Simulation summary

| compound | space group | theory | result |
|---|---|---|---|
| Na4CuPoO6 | C2/c | r²SCAN | magnetization M 0.00 μB per atom |
| triclinic C₈H₇BaNO₅ | P1̄, No. 2 | r2SCAN+rVV10 | Bader partial charge averaged over Ba sites 1.68 e; Bader partial charge averaged over C sites 0.46 e; Bader partial charge averaged over O sites -1.30 e; Bader partial charge averaged over N sites -1.24 e; Bader partial charge averaged over H sites 0.34 e |
| orthorhombic Hf2 N1 Pt1 | Cmcm, No. 63 | r²SCAN | absorption cross section per unit volume of a small sphere in water from 400 to 700 nm 16 μm²/μm³; absorption cross section per unit volume of a small sphere in water from 700 to 1350 nm 5.9 μm²/μm³ |
| C7H6S5 | P-1 | r²SCAN | bandgap (r2SCAN, SOC not included) 1.51 eV |
| C8H24Cu5N34 | P-1 | r2SCAN+rVV10 | 1s orbital population per H atom (occupied states) 0.7; barycentre of the filled part of the H 1s band referenced to the valence band edge Ev -5.99 eV |
| cubic Mn1 O6 Sr2 Ti1 | Pm3̄m, No. 221 | r2SCAN+U | theoretical minimum direct energy gap 0.91 eV |
| LaPdAl2 | Cmcm | r²SCAN | absorption cross section per unit volume of a small sphere in water from 400 to 700 nm 21 μm²/μm³; absorption cross section per unit volume of a small sphere in water from 700 to 1350 nm 5.2 μm²/μm³ |
| Hf2N2Se | P63/mmc | HSE | theoretical energy band gap 1.47 eV |